First-principles data

* rhombohedral BaV6S8 in R-3: r2SCAN mean Bader atomic volume of barium 25.7 Å^3, mean Bader atomic volume of vanadium 10.5 Å^3, mean Bader atomic volume of sulfur 25.0 Å^3
* tetragonal TiVFeRu in P4mm: r2SCAN mean Bader atomic volume of titanium 9.5 Å^3, mean Bader atomic volume of vanadium 10.1 Å^3, mean Bader atomic volume of iron 15.1 Å^3, mean Bader atomic volume of ruthenium 18.8 Å^3
* hexagonal Mn4GeC2As in P-6m2: r2SCAN unscreened Drude plasma energy 3.10 eV, lowest bare plasma energy over all polarisations 2.55 eV, energy of the lowest plasmon mode 16.37 eV, α_s (opaque sample) 44 %, VLT (10 nm film) 22 %, hyperbolic bandwidth 0.00 eV
* SnTe in Pm-3m: r²SCAN+rVV10 DOS at the Fermi level 0.70 per eV per atom